First-principles data

When Cu2NiAl3 (P4/mmm) (on the lattice of Ru2NiAl3) is calculated with r2SCAN meta-GGA, the reflectivity R(λ = 589 nm) is 65.46 %, the refractive index at a wavelength of 589 nm is 2.878, the extinction coefficient at 589 nm is 4.277, the refractive index at a wavelength of 193 nm is 1.190 and the extinction coefficient at 193 nm is 2.235.

When BeZrIrAl (P-42m) is calculated with r2SCAN meta-GGA, the reflectivity R(λ = 589 nm) is 48.22 %, the refractive index at a wavelength of 589 nm is 4.251, the extinction coefficient at 589 nm is 2.295, the refractive index at a wavelength of 193 nm is 1.733 and the extinction coefficient at 193 nm is 2.599.

When TaW5Mo4 (No. 123) (-1.5% equibiaxial strain in (001)) is calculated with GGA-PBEsol, the reflectivity R(λ = 589 nm) is 58.95 %, the refractive index at a wavelength of 589 nm is 3.751, the extinction coefficient at 589 nm is 3.739, the refractive index at a wavelength of 193 nm is 1.109 and the extinction coefficient at 193 nm is 3.389.

When V3SnO8 (No. 3) is calculated with GGA-PBEsol, the reflectivity R(λ = 589 nm) is 19.62 %, the refractive index at a wavelength of 589 nm is 2.580, the extinction coefficient at 589 nm is 0.153 and the refractive index at a wavelength of 193 nm is 2.142.

We ran GGA-PBEsol on Ga3AlNSb3 (R3m) (on the lattice of Ga3AlNAs3) and found that its reflectivity R(λ = 589 nm) is 33.18 %, its refractive index at a wavelength of 589 nm is 3.630, its extinction coefficient at 589 nm is 0.542, its refractive index at a wavelength of 193 nm is 1.148 and its extinction coefficient at 193 nm is 2.553.

We ran r2SCAN meta-GGA on NiPt (No. 38) (+1% strain applied along the [001] axis) and found that its reflectivity R(λ = 589 nm) is 67.83 %, its refractive index at a wavelength of 589 nm is 2.572, its extinction coefficient at 589 nm is 4.384, its refractive index at a wavelength of 193 nm is 1.293 and its extinction coefficient at 193 nm is 1.615.

When Co5Ru4 (I4/mmm) (on the lattice of Co5Pt4) is calculated with GGA-PBEsol, the reflectivity R(λ = 589 nm) is 73.78 %, the refractive index at a wavelength of 589 nm is 2.998, the extinction coefficient at 589 nm is 5.455, the refractive index at a wavelength of 193 nm is 0.880 and the extinction coefficient at 193 nm is 2.161.

We ran GGA-PBEsol on Zn3Hg5Se4Te4 (No. 8) and found that its reflectivity R(λ = 589 nm) is 34.72 %, its refractive index at a wavelength of 589 nm is 3.634, its extinction coefficient at 589 nm is 0.890, its refractive index at a wavelength of 193 nm is 1.562 and its extinction coefficient at 193 nm is 2.075.

When HfRhIn5 (No. 123) is calculated with DFT-LDA, the reflectivity R(λ = 589 nm) is 55.84 %, the refractive index at a wavelength of 589 nm is 3.289, the extinction coefficient at 589 nm is 3.376, the refractive index at a wavelength of 193 nm is 0.738 and the extinction coefficient at 193 nm is 2.303.

When HIrS2 (No. 31) is calculated with HSE06+D3(BJ) (remark: doubtful), the reflectivity R(λ = 589 nm) is 35.12 %, the refractive index at a wavelength of 589 nm is 3.857 and the extinction coefficient at 589 nm is 0.439.

We ran GGA-PBEsol on WSn3S4Se4 (R3m) and found that its reflectivity R(λ = 589 nm) is 35.54 %, its refractive index at a wavelength of 589 nm is 2.602, its extinction coefficient at 589 nm is 1.781, its refractive index at a wavelength of 193 nm is 1.831 and its extinction coefficient at 193 nm is 2.470.

We ran GGA-PBEsol on Zr5MoSi4 (No. 83) and found that its reflectivity R(λ = 589 nm) is 52.04 %, its refractive index at a wavelength of 589 nm is 3.376, its extinction coefficient at 589 nm is 3.001, its refractive index at a wavelength of 193 nm is 2.052 and its extinction coefficient at 193 nm is 2.520.

We ran HSE06+BSE on Ta2O5 (No. 12) (under 12 GPa) and found that its reflectivity R(λ = 589 nm) is 16.10 % and its refractive index at a wavelength of 589 nm is 2.340. In the lab, Ta2O5 (phase not stated) at ambient pressure shows a refractive index of 2.28 (at 400 nm).

When Sr2TcO4 (No. 139) is calculated with OFR2, the reflectivity R(λ = 589 nm) is 2.450 %, the refractive index at a wavelength of 589 nm is 1.361, the extinction coefficient at 589 nm is 0.079, the refractive index at a wavelength of 193 nm is 2.469 and the extinction coefficient at 193 nm is 0.940.

When Cr2Rh2CoNi (No. 6) is calculated with r2SCAN meta-GGA, the reflectivity R(λ = 589 nm) is 72.94 %, the refractive index at a wavelength of 589 nm is 4.199, the extinction coefficient at 589 nm is 5.919, the refractive index at a wavelength of 193 nm is 0.926 and the extinction coefficient at 193 nm is 2.378.

We ran HSE06 hybrid DFT on Rb2GeClBr3 (No. 71) (remark: doubtful) and found that its reflectivity R(λ = 589 nm) is 19.44 % and its extinction coefficient at 589 nm is 0.104.

We ran r2SCAN meta-GGA on tetragonal Cr2B and found that its reflectivity R(λ = 589 nm) is 60.32 %, its refractive index at a wavelength of 589 nm is 3.586, its refractive index at a wavelength of 193 nm is 1.328 and its extinction coefficient at 193 nm is 2.507.

When ScCdGa (P-6m2) (on the lattice of ScAgGa) is calculated with GGA-PBEsol, the reflectivity R(λ = 589 nm) is 47.70 %, the refractive index at a wavelength of 589 nm is 3.034, the extinction coefficient at 589 nm is 2.633, the refractive index at a wavelength of 193 nm is 0.768 and the extinction coefficient at 193 nm is 2.269.

We ran TPSS on Ti6TlInN2 (No. 123) and found that its reflectivity R(λ = 589 nm) is 55.98 %, its refractive index at a wavelength of 589 nm is 4.368, its extinction coefficient at 589 nm is 3.299, its refractive index at a wavelength of 193 nm is 1.271 and its extinction coefficient at 193 nm is 2.371.

When ZnLa2C2 (I4/mmm) is calculated with OFR2, the reflectivity R(λ = 589 nm) is 50.68 %, the refractive index at a wavelength of 589 nm is 3.156, the extinction coefficient at 589 nm is 2.885, the refractive index at a wavelength of 193 nm is 1.883 and the extinction coefficient at 193 nm is 1.478.

We ran OFR2 on Nb5Mo3 (No. 123) (under 20 GPa) and found that its reflectivity R(λ = 589 nm) is 61.72 %, its refractive index at a wavelength of 589 nm is 3.583, its extinction coefficient at 589 nm is 4.054, its refractive index at a wavelength of 193 nm is 1.035 and its extinction coefficient at 193 nm is 3.298.

We ran HSE06+BSE on BaCaO2 (P4/nmm) and found that its reflectivity R(λ = 589 nm) is 11.96 % and its refractive index at a wavelength of 589 nm is 2.057.

When HgS (No. 160) is calculated with GGA-PBEsol, the reflectivity R(λ = 589 nm) is 29.02 %, the refractive index at a wavelength of 589 nm is 3.105, the extinction coefficient at 589 nm is 0.804, the refractive index at a wavelength of 193 nm is 2.252 and the extinction coefficient at 193 nm is 1.505. In the lab, HgS (cinnabar) shows a refractive index of 2.905 (at 589 nm, birefringent crystal).

When NiAu2 (No. 139) is calculated with GGA-PBEsol (remark: doubtful: it relaxed to a cell whose proportions differ from the given one's by over 8%), the reflectivity R(λ = 589 nm) is 60.93 %, the refractive index at a wavelength of 589 nm is 2.517, the extinction coefficient at 589 nm is 3.660 and the extinction coefficient at 193 nm is 1.632.

When Hf2PdNiSi4 (No. 6) is calculated with SCAN+rVV10, the reflectivity R(λ = 589 nm) is 53.39 %, the refractive index at a wavelength of 589 nm is 3.696, the extinction coefficient at 589 nm is 3.109, the refractive index at a wavelength of 193 nm is 1.728 and the extinction coefficient at 193 nm is 2.549.

When WMoPd4 (No. 123) (under +3% shear between [001] and [110]) is calculated with MVS, the reflectivity R(λ = 589 nm) is 64.03 %, the refractive index at a wavelength of 589 nm is 2.358, the extinction coefficient at 589 nm is 3.866, the refractive index at a wavelength of 193 nm is 0.977 and the extinction coefficient at 193 nm is 2.412.

We ran r2SCAN+D3(BJ) on PtNO2F6 (No. 65) (under 2 GPa) and found that its reflectivity R(λ = 589 nm) is 14.81 %, its refractive index at a wavelength of 589 nm is 2.151, its extinction coefficient at 589 nm is 0.413, its refractive index at a wavelength of 193 nm is 2.166 and its extinction coefficient at 193 nm is 0.741.

When LiMnBiO (No. 51) is calculated with r2SCAN+rVV10, the reflectivity R(λ = 589 nm) is 48.92 %, the refractive index at a wavelength of 589 nm is 2.220, the extinction coefficient at 589 nm is 2.648, the refractive index at a wavelength of 193 nm is 1.446 and the extinction coefficient at 193 nm is 1.315.

We ran GGA-PBEsol on WO3 (P6/mmm) (on the lattice of UO3) and found that its reflectivity R(λ = 589 nm) is 48.87 %, its refractive index at a wavelength of 589 nm is 4.411, its extinction coefficient at 589 nm is 2.287, its refractive index at a wavelength of 193 nm is 1.312 and its extinction coefficient at 193 nm is 1.629. In the lab, unstrained WO3 (P21/c) shows a refractive index of 2.5 (single crystal, 298 K, mean of principal indices, modified Chaulnes method).

When IrGe (No. 62) (under 3 GPa) is calculated with GGA-PBEsol, the reflectivity R(λ = 589 nm) is 43.67 %, the refractive index at a wavelength of 589 nm is 3.533, the extinction coefficient at 589 nm is 2.130, the refractive index at a wavelength of 193 nm is 2.386 and the extinction coefficient at 193 nm is 2.571.

When Nb (+0.8% equibiaxial strain in (110)) is calculated with GGA-PBEsol, the reflectivity R(λ = 589 nm) is 55.69 %, the extinction coefficient at 589 nm is 3.317, the refractive index at a wavelength of 193 nm is 0.733 and the extinction coefficient at 193 nm is 2.715. Measurements on unstrained Nb (Im-3m) find a refractive index of 2.27 (at 633 nm).

We ran r2SCAN meta-GGA on YWAs3 (No. 11) and found that its reflectivity R(λ = 589 nm) is 36.67 %, its refractive index at a wavelength of 589 nm is 2.522, its extinction coefficient at 589 nm is 1.877, its refractive index at a wavelength of 193 nm is 1.488 and its extinction coefficient at 193 nm is 1.645.